Computed values

GaAs(100)-(2×2), ending in As dimers with one H each, surface Ga atom (bonded to 4 As; 1.6 Å below the surface's top heavy atom; one of 8 alike) by r2SCAN+rVV10 -> shortest bond length Ga-As 2.43 Å, longest bond length Ga-As 2.51 Å
Ga-Ta co-doped Pbcn HfO₂ (12.5 cat.% Ga, 12.5 cat.% Ta), relaxed lattice parameters and positions (zero stress), one Hf₂₄Ga₄Ta₄O₆₄ SQS, no configurational averaging by r2SCAN+rVV10 (remark: not checked against measurements) -> shortest edge of the pseudocubic cell 4.842 Å, middle edge of the pseudocubic cell 5.137 Å, longest edge of the pseudocubic cell 5.673 Å